Computed values

Q: What does rev-vdW-DF2 give for the reaction TiBr4* + Si* → TiBr3* + SiBr* on Si-terminated TiSi(210) (axes b < c < a)?
A: The Ti-Br separation at the saddle point for the dissociating bond is 3.29 Å, the bromine-silicon distance in the activated complex (bond being formed) is 2.36 Å, the modulus of the imaginary harmonic frequency of the transition structure on a rigid slab is 57 cm^-1, the net Bader charge of the adsorbate at the transition state is -0.79 e and the zero-point energy contribution to the forward activation barrier is 0.00 eV.

Q: What does rev-vdW-DF2 give for TiBr₂* + H* → TiBr* + HBr* on Al-terminated Al₃Ti(110)?
A: The Ti-Br separation at the saddle point for the dissociating bond is 3.39 Å, the bromine-hydrogen distance in the activated complex (bond being formed) is 1.45 Å, the modulus of the imaginary harmonic frequency of the transition structure on a rigid slab is 25 cm^-1, the net Bader charge of the adsorbate at the transition state is 0.38 e and the zero-point energy contribution to the forward activation barrier is -0.01 eV.

Q: What does rev-vdW-DF2 give for the reaction TiBr* + H* → Ti* + HBr* on Si-terminated C54-TiSi2(111)?
A: The Ti-Br separation at the saddle point for the dissociating bond is 4.08 Å, the bromine-hydrogen distance in the activated complex (bond being formed) is 1.46 Å, the modulus of the imaginary harmonic frequency of the transition structure on a rigid slab is 16 cm^-1, the net Bader charge of the adsorbate at the transition state is 0.91 e and the zero-point energy contribution to the forward activation barrier is -0.03 eV.

Task: estimate the rev-vdW-DF2 result for *Ti(NH)Br → *Ti(NH) + *Br on the N/Ti-terminated TiN(100) facet.
Answer: Ti-Br separation at the saddle point for the dissociating bond 4.28 Å, modulus of the imaginary harmonic frequency of the transition structure on a rigid slab 3 cm^-1, net Bader charge of the adsorbate at the transition state -0.51 e and zero-point energy contribution to the forward activation barrier -0.02 eV

Task: estimate the rev-vdW-DF2 result for the reaction of adsorbed Al(N(CH₃)₂)3 with adsorbed TiBr₄ to form adsorbed Al(N(CH₃)₂)3Br and TiBr₃ on the Al-terminated (110) surface of γ-TiAl (remark: the program warned about an electronic state).
Answer: Ti-Br separation at the saddle point for the dissociating bond 2.92 Å, aluminum-bromine distance in the activated complex (bond being formed) 3.02 Å, modulus of the imaginary harmonic frequency of the transition structure on a rigid slab 71 cm^-1, net Bader charge of the adsorbate at the transition state -2.07 e and zero-point energy contribution to the forward activation barrier 0.01 eV